amorphous TiO₂ surface with an OH density of 4.1 nm⁻², reaction [C4H9S]* + MoO2Cl2 → Cl* + [C4H9S]MoO2Cl at a full inhibitor layer of butanethiol (bound by BuSH + OH* → C4H9S* + H2O; 2.7 per nm²), less one molecule per cell,, 1.46 nm² supercell, gas pressure 10 Pa; transition-state theory on optB88-vdW//r2SCAN+rVV10 (remark: not checked against measurements; no saddle was found; one patch of a glass that a learned potential made; the products lie above the transition state; with estimated vibrations); log10 of the reactive sticking probability at 400 °C 0.0